Calculated properties

* Ni5CuSb2 (R3m), R3m order with 25% unlike pairs: MACE-MPA-0 (machine-learned potential) ΔE relative to the R-3m ordered structure (100% unlike pairs) 64.12 meV atom⁻¹
* CrRu<sub>2</sub>Pt<sub>6</sub> (C2/m): DFT-PBEsol (remark: not the ground state) magnetic moment 0.06 μB/atom
* CoAg<sub>2</sub>Ni<sub>6</sub>Cu<sub>6</sub> (Fmm2): DFT-PBEsol largest Ag–ligand distance in the first coordination shell 2.703 angstrom
* Cd<sub>5</sub>ZnS<sub>5</sub>Te (P3m1): DFT-r2SCAN lowest zone-center optical phonon frequency (negative if imaginary) 20.50 cm-1